Simulation summary

r²SCAN gives PrB$_{2}$O$_{4}$Cl (P$\bar{1}$) a Pr 5d electron count per atom (filled states) of 1.1, a Pr 5d-band center vs. VBM (occupied states) of -2.67 eV, a B 2p electron count per atom (filled states) of 1.1, a B 2p-band center vs. VBM (occupied states) of -5.35 eV, an O 2p electron count per atom (filled states) of 4.9 and an O 2p-band center vs. VBM (occupied states) of -3.34 eV.

r²SCAN predicts that AgSnP$_{14}$ (Pnma) has a P 3p electron count per atom (filled states) of 3.4 and a barycentre of the filled part of the P 3p band referenced to the Fermi energy of -4.03 eV.